First-principles data

| Crystal | Symmetry | Functional | Mobility of electrons in the photodiode [cm²/(V s)] | Mobility of holes in the photodiode [cm²/(V s)] |
|---|---|---|---|---|
| CsPbBr3 (cesium lead bromide) | Pnma | AMSET (on r2SCAN's bands) | 4.0 | 1.0 |